Calculated properties

We ran HSE06 on Cs2Ti(BO3)2 (R-3m) and found that its calculated Eg (direct) is 3.67 eV and its calculated band gap with SOC is 3.67 eV.
We ran HSE06 on Sm₂DyYN₄ (P2/m) (remark: 4f levels left out) and found that its calculated Eg (direct) is 0.78 eV.
We ran HSE06 on Ba₂MgS₂Cl₂ (I4/mmm) and found that its calculated Eg (direct) is 3.94 eV and its calculated band gap with SOC is 3.53 eV.
We ran HSE06 on Y₂FeAlO₆ (P2₁/c) and found that its calculated Eg (direct) is 3.83 eV.
When C₁₆H₁₈NPS₂ (P-1) is calculated with HSE06, the calculated Eg (direct) is 3.52 eV and the calculated band gap with SOC is 3.50 eV.
When GeS₂ (I-42d) is calculated with GW (G0W0 from r2SCAN), the calculated Eg (direct) is 4.27 eV, the QP renormalization factor Z_VBM is 0.76, the renormalisation factor Z at the conduction-band minimum is 0.79, the calculated band gap with SOC is 4.22 eV and the calculated direct band gap with SOC is 4.26 eV. Experimentally, GeS2 (phase not stated) has a band gap of 3.4 eV.
We ran r2SCAN+rVV10 on BaAgBiSe₃ (P2₁/m) and found that its calculated Eg (direct) is 1.23 eV and its calculated band gap with SOC is 0.63 eV.
We ran HSE06 on SrLaAuSe₃ (P2₁/m) and found that its calculated Eg (direct) is 0.96 eV, its calculated band gap with SOC is 0.91 eV and its calculated direct band gap with SOC is 0.91 eV.
When C₇H₄Ag₂O₆S (P-1) is calculated with HSE06, the calculated Eg (direct) is 4.14 eV and the calculated band gap with SOC is 4.09 eV.
When Sm(HSeO₃)(SeO₃)·2H₂O (P2₁2₁2₁) is calculated with HSE06 (remark: 4f levels left out), the calculated Eg (direct) is 6.04 eV.
When K₂ZrSnTe₄ (P2/m) is calculated with HSE06, the calculated Eg (direct) is 0.39 eV, the calculated band gap with SOC is 0.18 eV and the calculated direct band gap with SOC is 0.32 eV.
We ran HSE06 on CaBiO₃ (C2/c) and found that its calculated Eg (direct) is 2.02 eV, its calculated band gap with SOC is 1.77 eV and its calculated direct band gap with SOC is 1.92 eV.